Simulation summary

Formula; Space group; Case; Method; Remark; Result
disilicon dinitride oxide (Si2N2O); Cmc2_1, orthorhombic; C–N complex (C_N–N_O), C1 geometry, q = +2; r2SCAN meta-GGA; -; "carbon–nitrogen bond distance in the defect center 1.331 Å; net integrated spin magnetization 0 μB"
wurtzite AlN; P63mc; O on N's site next to Ti on Al's site, charge -1, C1 symmetry, atom: the defect's O, with 3 Al and 1 Ti as neighbours; r2SCAN meta-GGA; -; "on-site IFC along the stiffest principal axis (rest of the lattice fixed) 22.0 eV/Å²; second-largest eigenvalue of the single-atom Hessian (all other atoms frozen) 12.8 eV/Å²; on-site force constant along the softest direction (all other atoms fixed) 10.8 eV/Å²"
zircon-type hafnium silicate; -; F–H complex (F_O–H_i), charge -1, spin 1/2, about C1 symmetry, nucleus: O with 1 Si at 1.65 Å and 2 Hf at 2.16 to 2.22 Å, 4.43 Å from the atom with the most spin; PBEsol on HSE06 geometries; "this charge is never the stable one; the sign means little, as η is near 1"; electric quadrupole interaction constant eQV_zz/h of O-17 3.03 MHz
diffusion of the interstitial H along the coincidence interface of Al-terminated θ-CuAl2(001) with O-terminated α-quartz SiO2(0001); -; 3:5 surface unit cells, twist angle 15°, in-plane strain in SiO2 of 3.5% and -0.4%; RPBE; "the same calculation in r2SCAN missed its lab check; an idealized interface"; "energy barrier to migration along [010] 0.92 eV; energy barrier to migration along [-100] 0.92 eV; migration barrier along the easiest direction, referenced to bulk 0.80 eV; migration barrier in the easiest direction minus the bulk's, plus the segregation energy 0.18 eV"
solid MgNb2(C2H6O)2(OEt)12 (C2H6O has SMILES CCO); -; molecular crystal, space group P-1, 1 formula unit per primitive cell, an ordered model of a disordered crystal; PBE0-D4//rev-vdW-DF2; the same calculation in rev-vdW-DF2 missed its lab check on differences between like compounds; heat of sublimation at 298 K 131.5 kJ mol⁻¹
4H-silicon carbide; -; Mg–C complex (Mg_Si–C_i), Si(k) site, total magnetization 1 μ_B (q = -1) and 0 μ_B (q = -2); HISS; this method missed its lab check; "(−2/−1) defect level above the top of the valence band 2.86 eV; (−2/−1) defect level below the bottom of the conduction band 0.82 eV"
tungsten diselenide (WSe2); P6_3/mmc, hexagonal; 2H, relaxed (pure) shear in the (10-10)[-12-10] system; r²SCAN+rVV10; -; "relative volume change at 21% shear strain 1.5 %; relative volume change at 24.5% shear strain 1.4 %"
tetragonal rutile tin dioxide; -; Ga–Nb complex (Ga_Sn–Nb_Sn), charge +1, spin 1/2, about Cs symmetry, nucleus: Ga with 5 O at 1.91 to 2.17 Å, part of the defect, 2.17 Å from the atom with the most spin; DD-PBE0 on HSE06 geometries; the isotropic part lacks core polarization; "isotropic hf interaction constant a of ⁶⁹Ga -33.9 MHz; ⁶⁹Ga anisotropic hyperfine parameter b (A∥ = a + 2b) 0.85 MHz"
reaction Cu(Cp)* + O* → Cu(cyclo[CCHCHCHCH])* + OH* on Cu(111); -; -; rev-vdW-DF2; -; "r(C···H) of the scissile bond in the transition structure 1.48 Å; TS H···O distance (bond formation) 1.20 Å; abs(ν_imag) at the TS, rigid slab 1325 cm-1; net adsorbate charge at the transition state from Bader analysis -1.00 e; zero-point vibrational energy correction to the forward reaction barrier -0.19 eV"
(111)-oriented bixbyite In2O3 with a bare surface; -; "surface In atom (bonded to 5 O, and to Br of the adsorbate; 0.9 Å below the adsorbate-free surface's top heavy atom; one of 2 alike) beside reacted HBr (split into Br (on In) and H (on O)), adsorption density 0.56 nm⁻²"; PBEsol ΔSCF on r²SCAN+rVV10 geometries; "its lab check passed, but had no case like this; other products may be lower"; In 3d5/2 chemical shift referenced to the substrate's own In 3d5/2 line 0.24 eV
diamond (carbon); -; Al–C complex (Al_C–C_i), charge -2, spin 1/2, about Cs symmetry, nucleus: Al with 5 C at 1.80 to 2.04 Å, part of the defect, 2.4 Å from the atom with the most spin; DD-PBE0 on HSE06 geometries; -; "e²qQ/h of ²⁷Al -8.06 MHz; N↑ − N↓ in the atom's Voronoi cell 0.002 electrons"
α-Al2O3; R-3c; Ge on Al's site next to interstitial O, charge 0, spin 1/2, about C1 symmetry, nucleus: O with 4 Al at 1.82 to 1.99 Å, 2.16 Å from the atom with the most spin; DD-PBE0 on HSE06 geometries; this charge is never the stable one; "a_iso(¹⁷O) -30.2 MHz; ¹⁷O anisotropic hfi parameter (A∥ − a)/2 -7.59 MHz; electric quadrupole interaction constant eQV_zz/h of O-17 2.12 MHz; N↑ − N↓ in the atom's Voronoi cell 0.041 electrons"